Computed values

Compound	Case	Theory	Remark	log10 of the equilibrium site occupancy (fraction of sites) by the intact molecule at 250 °C, neglecting reactions
a-HfO<sub>2</sub> with an OH site density of 6.7 sites/nm²	tricarbonyl(cycloheptatriene)molybdenum adsorbed, 1.19 nm² cell, gas at 10 Pa	transition-state theory on r2SCAN+rVV10	not checked against measurements; one patch of a glass that a learned potential made	-3.6